PBEsol gives Mg2PdZn (space group P4/mmm) (-1% uniaxial strain along [110]) a mean transverse strain of 0.251 %.
rev-vdW-DF2 gives MoSn₂S₆ (space group #148) ([0001] axis strained uniaxially by -1%) a mean transverse strain of 0.136 %.
PBEsol gives Hf₄CN₃ (space group #166) ([0001] axis strained uniaxially by +1%) a mean transverse strain of -0.261 %.
PBE gives In₂GaAlO₆ (space group #146) ([1-100] axis strained uniaxially by -1.2%) a mean transverse strain of 0.383 %.
PBE gives CuAu-ordered GaAlN₂ (space group #115) ([001] axis strained uniaxially by +1.5%) a mean transverse strain of -0.500 %.
PBEsol predicts that PdNiSi (space group P-62m) (+4.5% uniaxial strain along [0001]) has a mean transverse strain of -1.842 %.
PBEsol predicts that InScN₂ (space group #156) ([1-100] axis strained uniaxially by +1%) has a mean transverse strain of -0.398 %.
PBE+D3(BJ) gives W₄Se₅Te₃ (space group #156) ([1-100] axis strained uniaxially by -0.5%) a mean transverse strain of 0.088 %.
r2SCAN gives T2-V₅B₂Si ([001] axis strained uniaxially by -1%) a mean transverse strain of 0.202 %.
PBEsol gives PtAg (space group #187) ([0001] axis strained uniaxially by +0.75%) a mean transverse strain of -0.188 %.
PBEsol gives AgCrSSe (space group R3m) (+1.5% uniaxial strain along [0001]) a mean transverse strain of -0.661 %.
PBE+D3(BJ) gives In6Ga2Se5S3 (space group P3m1) (+1.5% uniaxial strain along [1-100]) a mean transverse strain of -0.401 %.
PBEsol predicts that KNaAl₂Te₄ (space group #97) ([001] axis strained uniaxially by -1.5%) has a mean transverse strain of 0.313 %.
PBE+D3(BJ) gives BiSb₃Te₆ (space group #160) ([1-100] axis strained uniaxially by +2.4%) a mean transverse strain of -0.785 %.
PBEsol gives LaYAl₂O₆ (space group #123) ([001] axis strained uniaxially by +0.8%) a mean transverse strain of -0.195 %.
PBE predicts that Ga₆AlP₇ (space group #160) ([11-20] axis strained uniaxially by +2%) has a mean transverse strain of -0.440 %.
PBE gives 8H-SiC (space group P63mc) (+1% uniaxial strain along [1-100]) a mean transverse strain of -0.139 %.
r2SCAN predicts that MgFBr (space group #194) ([1-100] axis strained uniaxially by -1.2%) has a mean transverse strain of 0.577 %.
PBEsol gives MnZrO₃ (space group #148) ([1-100] axis strained uniaxially by +0.8%) a mean transverse strain of -0.302 %.
r2SCAN predicts that NaLuS₂ (space group #166) ([1-100] axis strained uniaxially by +4.5%) has a mean transverse strain of -0.909 %.
PBE gives BaSrScNbO₆ (space group #129) ([110] axis strained uniaxially by -3.6%) a mean transverse strain of 0.861 %.
PBEsol gives Mg2ZnCdO4 (space group P-4m2) (+1% uniaxial strain along [110]) a mean transverse strain of -0.434 %.
PBE gives hexagonal Ni₂P ([0001] axis strained uniaxially by -3.6%) a mean transverse strain of 1.321 %.
PBEsol predicts that GaAl3O6 (space group R3) (+2% uniaxial strain along [11-20]) has a mean transverse strain of -0.486 %.